With r2SCAN, we obtain for the (11-20) facet of Ga2Al2SbAs3 (space group R3m, #160) (8.3 Å thin film) a calculated direct band gap of 1.571 eV.